DFT results

Calculations on Ta6WRu5 [Immm] with DFT (r2SCAN) yield a formation energy per atom of -0.35 eV atom⁻¹.
With DFT (r2SCAN), we obtain for TmPt2Sn [P6_3/mmc] a λ at the reflectance dip of 460 nm and a reflectance at the dip minimum of 31 %.
Calculations on Sr2Al2Ge3 [C2/m] with DFT (r2SCAN) yield an average Bader volume of Sr of 20.2 Å3, an average Bader volume of Al of 10.7 Å3 and an average Bader volume of Ge of 37.9 Å3.
With hybrid DFT (HSE06), we obtain for NiGa2O4 [Imma] a max. abs. magnetic moment per Ni atom (within atomic spheres) of 1.70 μB.